Computed values

When F at an interstitial site paired with a F atom occupying an O lattice site in monoclinic ZrO2 (charge -1, spin 1/2, on the O site with 3 Zr at a mean 2.09 Å, about C1 symmetry, nucleus: F with 3 Zr at 2.19 to 2.34 Å, 1 F at 2.27 Å and 1 O at 2.39 Å, part of the defect, 2.31 Å from the atom with the most spin) is calculated with PBEsol on HSE06 geometries (remark: in a test radical the isotropic part was over 25% off the all-electron value), the Fermi contact hyperfine constant for ¹⁹F is 10.3 MHz and the anisotropic ¹⁹F hyperfine constant b (A∥ = a + 2b) is 10.2 MHz.

We ran r2SCAN on HSE06 geometries on an Y atom occupying a Hf lattice site paired with a F atom occupying an O lattice site in baddeleyite-type HfO2 (charge +1, spin 1/2, on the O site with 3 Hf at a mean 2.08 Å, about C1 symmetry, nucleus: F with 2 Hf at 2.11 to 2.26 Å and 1 Y at 2.23 Å, part of the defect, 2.82 Å from the atom with the most spin) (remark: in a test radical the isotropic part was over 25% off the all-electron value) and found that its Fermi contact hyperfine constant for ¹⁹F is 0.56 MHz and its anisotropic ¹⁹F hyperfine constant b (A∥ = a + 2b) is 4.51 MHz.